Simulation summary

Calculations on the GaNiPdSc (110) surface [F-43m] (4.3 Å film) with DFT-HSE06 yield a work function Φ of 3.45 eV.

With HISS, we obtain for Cs2F5Hg [P4/mmm] a density of states within about 0.4 eV of the Fermi energy of 0.342 states/eV per atom.

Calculations on the AgAsNa2S4 (100) surface [I-4] (3.5 Å film) with TASK yield an ionisation energy of 6.26 eV.

With HSE12s, we obtain for the CaRb2Se4Sn2 (010) surface [C2/m] (8.3 Å film) an ionisation energy of 4.50 eV.

With DFT (LDA), we obtain for the MgSnSr2 (110) surface [Fm-3m] (8.5 Å film) (remark: doubtful: it includes the strain energy of another functional's geometry) a surface formation energy of 0.64 J/m2.

Calculations on CCrMoN [P-3m1] with DFT-PBEsol yield a formation energy per atom of -0.37 eV atom⁻¹.

Calculations on In replacing Nb (In_Nb) in a sheet of NbOBr2 (niobium oxydibromide) (1 in 8) with DFT-r2SCAN yield a calculated energy gap between occupied and unoccupied states of 0.683 eV.

Calculations on the NbRu3TaTi (110) surface [P4mm] (8.6 Å film) with r2SCAN+SOC yield a work function Φ of 4.68 eV.

With DFT-HSE06, we obtain for the Pd2PtSn2 (100) surface [Cmc21] (8.6 Å film) a work function Φ of 4.60 eV.

With r2SCAN+rVV10, we obtain for the F6HgPb2 (100) surface [Immm] (8.2 Å film) (remark: doubtful: it includes the strain energy of another functional's geometry) a surface formation energy of 0.39 J/m2.

With DFT-r2SCAN, we obtain for a neutral Sn-site vacancy (V_Sn) (site 1 of 2) in CdSe2Sn [P-1] (24-atom cell) an average outward displacement of the defect's nearest neighbors of 0.077 Å and a largest displacement magnitude among host-lattice atoms of 0.200 Å.

Calculations on the AlBiS2 (010) surface [P2/c] (10.5 Å film) with r2SCAN+SOC yield a density of states within about 0.2 eV of the Fermi energy of 0.118 states/eV per atom.

Calculations on Sb substituting for Te (next to 6 Sn) in Sn4Ge2S3Te3 [Pm] (1 in 6) with MACE-MPA-0 (machine-learned potential) yield a ΔE_sub of 0.74 eV.

With DFT-PBEsol, we obtain for the AlC4TiV2 (010) surface [C2/m] (5.9 Å film) a density of states within about 0.2 eV of the Fermi energy of 0.421 states/eV per atom.

Calculations on 6R-TaSe2 [R3m] with DFT-r2SCAN yield a density of states within about 0.4 eV of the Fermi energy of 0.529 states/eV per atom.

Calculations on AlMgSn2Sr [I-4m2] with r2SCAN-L yield a density of states within about 0.4 eV of the Fermi energy of 0.369 states/eV per atom.

Calculations on a neutral Sn vacancy (site 1 of 2) in La9Co2Sn3 [P-3m1] (28-atom cell) with DFT-r2SCAN yield an average outward displacement of the defect's nearest neighbors of 0.098 Å and a largest displacement magnitude among host-lattice atoms of 0.196 Å.

Calculations on the (001) surface of VNiGe [Pnma] (10.5 Å film) with DFT-HSE06 (remark: doubtful: it includes the strain energy of another functional's geometry) yield a surface formation energy of 2.20 J/m2.

With DFT-PBEsol, we obtain for the Al2In (11-20) surface [P-3m1] (6.0 Å film) a work function Φ of 4.18 eV.

With DFT-r2SCAN, we obtain for the AlCo2Ge2 (0001) surface [P-3m1] (4.7 Å film) a work function Φ of 5.04 eV.

With DFT-PBEsol, we obtain for Pb substituting for Nb (5-fold site) in BaNb4O6 [P4/mmm] (12.5% Pb) a density of states within about 0.4 eV of the Fermi energy of 0.235 states/eV per atom.

Calculations on the AlCu2Ta (110) surface [P4mm] (9.9 Å film) with HISS yield a calculated E_g of 0.00 eV.

Calculations on a neutral Cr-site vacancy (V_Cr) (site 3 of 3) in pseudo-hollandite Cr5S8Tl (28-atom cell) with PBEsol+DMFT (remark: not the ground state) yield a largest long-lived d-shell local moment in the paramagnetic state of 3.005 Bohr magnetons and a largest instantaneous d-shell moment m_inst of 3.251 Bohr magnetons.

With PBEsol+DMFT, we obtain for IrMnSi2 [C2/m] a largest long-lived d-shell local moment in the paramagnetic state of 0.069 Bohr magnetons, a largest instantaneous d-shell moment m_inst of 1.738 Bohr magnetons and a quasiparticle mass renormalization of 1.145.

Calculations on Cl replacing O (Cl_O) (site 2 of 4) in BaO6PbZr2 [Cm] (1 in 24) with DFT-HSE06 yield a calculated widest band gap in the vicinity of the Fermi level of 4.594 eV and a calculated energy gap between occupied and unoccupied states of 0.000 eV.

With DFT-HSE06, we obtain for B replacing Co (B_Co) in CoO2Pd delafossite (1 in 7) a density of states within about 0.4 eV of the Fermi energy of 0.085 states/eV per atom.

Calculations on the Ag2Cu7 (001) surface [I4/mmm] (15.2 Å film) with DFT-r2SCAN yield a work function Φ of 4.36 eV.

Calculations on a neutral La-site vacancy (V_La) in AsLaPt [P63/mmc] (24-atom cell, from the pure elements) with DFT-HSE06 (remark: doubtful: it includes the strain energy of another functional's geometry) yield an E_f of 5.35 eV.

With HSE12, we obtain for neutral Mo on the Ag site (Mo_Ag) in AgMo5NbPt [Pmm2] (32-atom cell) a density of states within about 0.4 eV of the Fermi energy of 0.663 states/eV per atom.

Calculations on La substituting for Ta in TaSi2 [P3212] (1 in 9) with HSEsol+SOC yield a density of states within about 0.4 eV of the Fermi energy of 0.220 states/eV per atom.

With HISS, we obtain for AgFeO8S2 [C2/m] (remark: not the ground state) a calculated widest band gap in the vicinity of the Fermi level of 3.234 eV, a calculated energy gap between occupied and unoccupied states of 3.234 eV and a highest spin magnetic moment among all atomic sites of 4.288 Bohr magnetons.

With r2SCAN+SOC, we obtain for C2Nb5 [C2/c] a density of states within about 0.4 eV of the Fermi energy of 0.586 states/eV per atom.